Calculated properties

formula, system, theory, remark, "Be 1s initial-state CLS (binding-energy scale, perfect-crystal reference) of one atom at a distance of 1.4 Å from the defect centre [eV]", "Be 1s initial-state CLS (binding-energy scale, perfect-crystal reference) of one atom at a distance of 2.0 Å from the defect centre [eV]", "Be 1s initial-state CLS (binding-energy scale, perfect-crystal reference) of one atom at a distance of 2.1 Å from the defect centre [eV]", "initial-state Be 1s core-level binding-energy shift relative to the perfect crystal (single atom 2.2 Å from the defect center, lower value of the 2 inequivalent sites at that distance) [eV]", initial-state Be 1s core-level binding energy shift relative to the pristine crystal for an atom 2.2 Å from the defect center (higher value of 2 inequivalent site types at that distance) [eV], "Be 1s initial-state CLS (binding-energy scale, perfect-crystal reference) of one atom at a distance of 2.9 Å from the defect centre [eV]"
α-beryllia, "F_O–F_O, net charge 0 e", r2SCAN, "such values missed their lab check, which had only other elements; functionals differ on Be's initial-state shifts", -0.19, 0.90, 0.66, 0.22, 0.51, 0.30